| Crystal | Symmetry | System | Method | Remark | Result |
|---|---|---|---|---|---|
| CsKClI | R3m | - | GGA-PBEsol | - | highest Γ-point phonon frequency of the simulation cell 118.9 cm⁻¹ |
| ordered Ca₄NPTe₀.₅Se₀.₅ | No. 38 | - | MACE-MPA-0 (machine-learned potential) | - | highest Γ-point phonon frequency of the simulation cell 454.6 cm⁻¹ |
| PdTlKClBr₃ | No. 6 | - | rev-vdW-DF2 | - | highest Γ-point phonon frequency of the simulation cell 289.9 cm⁻¹ |
| ordered CsSbS₀.₅TeSe₀.₅ | No. 1 | - | GGA-PBEsol | - | highest Γ-point phonon frequency of the simulation cell 331.4 cm⁻¹ |
| Ca3VO4 | Cmmm | - | HSE | not the ground state | highest Γ-point phonon frequency of the simulation cell 517.6 cm⁻¹; max. atomic spin moment m_s 2.478 μB |
| Nb₂SrCa₂BaO₉ | No. 164 | - | r²SCAN | - | highest Γ-point phonon frequency of the simulation cell 876.1 cm⁻¹ |
| Cd₂ZnS₃ | No. 36 | - | r²SCAN | - | highest Γ-point phonon frequency of the simulation cell 315.4 cm⁻¹ |
| ordered CuAl₀.₅Ga₀.₅O₂ | No. 164 | 1:1 superlattice | r²SCAN | - | highest Γ-point phonon frequency of the simulation cell 794.3 cm⁻¹ |
| MgCa₄Te₅ | No. 71 | - | HSE | - | highest Γ-point phonon frequency of the simulation cell 215.1 cm⁻¹ |
| CaMgC2N4 | P2/m | - | GGA-PBEsol | - | highest Γ-point phonon frequency of the simulation cell 2109 cm⁻¹; enthalpy of mixing ΔH_mix from the R3̄m end members MgCN₂ and CaCN₂ 24.24 meV per atom |
| RhKTeSe | No. 160 | - | r²SCAN | - | highest Γ-point phonon frequency of the simulation cell 214.5 cm⁻¹; enthalpy of mixing ΔH_mix from the R3̄m end members KRhSe₂ and KRhTe₂ 5.010 meV per atom |
| zinc-blende indium bismuthide | - | - | PET-OMAD-S (machine-learned potential) | - | highest Γ-point phonon frequency of the simulation cell 141.1 cm⁻¹ |
| Zn₂FeMnY₄C₂ | No. 139 | - | HSEsol | doubtful | highest Γ-point phonon frequency of the simulation cell 683.3 cm⁻¹ |
| Y₄Te₃Se₂S₂ | No. 5 | - | MACE-MPA-0 (machine-learned potential) | - | highest Γ-point phonon frequency of the simulation cell 243.2 cm⁻¹ |
| CuInS2 | C2/m | - | HSE | - | highest Γ-point phonon frequency of the simulation cell 409.0 cm⁻¹ |
| TaPTe | No. 12 | - | PET-MAD-S 1.6 (machine-learned potential) | - | highest Γ-point phonon frequency of the simulation cell 344.4 cm⁻¹ |
| TiZrHfSe₅S | No. 8 | - | r²SCAN+D3(BJ) | - | highest Γ-point phonon frequency of the simulation cell 314.8 cm⁻¹ |
| BaAg2SiS4 | I-42m | - | optB88-vdW | - | highest Γ-point phonon frequency of the simulation cell 488.3 cm⁻¹ |
| Lu2ZrP3 | I4/mmm | - | PET-OMat-S (machine-learned potential) | - | highest Γ-point phonon frequency of the simulation cell 313.7 cm⁻¹ |
| AlGaO2 | Imm2 | - | r²SCAN | - | highest Γ-point phonon frequency of the simulation cell 747.9 cm⁻¹ |
| CdMg2SSe2 | Imm2 | - | PBE0-1/3 | - | highest Γ-point phonon frequency of the simulation cell 342.2 cm⁻¹ |
| CsKPbF6 | P3m1 | - | GGA-PBEsol | - | highest Γ-point phonon frequency of the simulation cell 488.5 cm⁻¹ |
| lanthanum indate | No. 167 | - | r²SCAN | - | highest Γ-point phonon frequency of the simulation cell 647.3 cm⁻¹ |
| SrZrN2 | R-3m | - | HSE | - | highest Γ-point phonon frequency of the simulation cell 608.2 cm⁻¹ |